Re1 S1 Se1 (P1̄, no. 2), +1% biaxial strain in the (001) plane by PBE+D3(BJ) -> hole effective mass (harmonic mean over directions) 0.742 m_0, energy difference ΔE with respect to the unstrained lattice 3.094 meV atom⁻¹, half-trace of the in-plane stress tensor (compression negative) 2.615 GPa
GeSi2 (C2/c) by DFT (LDA) -> average volume per atom 20.2 Å³ per atom
Au1 In1 O1 (P4̄2m, no. 111), at 4 GPa by DFT (PBEsol) -> average DOS within approximately ±0.4 eV of the Fermi level 0.215 states/eV per atom
LiAg2SbI6 (P4/m) by DFT (PBE) (remark: without LO-TO splitting) -> maximum zone-center phonon frequency (no LO-TO splitting) 270 cm^-1
AuCuCd2Pb2 (F222) by AM05 -> average volume per atom 21.9 Å³ per atom
O2 Sn1 (C2, no. 5), +2% biaxial strain in the (001) plane by DFT (PBEsol) -> effective mass of electrons 0.55 m_0 [measured: unstrained O2 Sn1 (P42/mnm): electron mass 0.3 m_e (density-of-states)]
Cd4 S1 Se2 Te1 (P3m1, no. 156), -0.5% biaxial strain in the (0001) plane by Stillinger-Weber (force field) -> energy difference ΔE with respect to the unstrained lattice 0.459 meV atom⁻¹, half-trace of the in-plane stress tensor (compression negative) -0.518 GPa
Al2 Bi1 La1 O6 (P4₂/mcm, no. 132), -3% biaxial strain in the (001) plane by DFT (r2SCAN) -> length of lattice vector a 5.162 Å, unit-cell edge length c 7.831 Å, volumetric mass density 7.922 g/cm³, ⟨d_NN⟩ 1.998 Å, shortest Bi–neighbor distance in the first coordination shell 2.481 Å, distance from Bi to its farthest first-shell neighbor 2.888 Å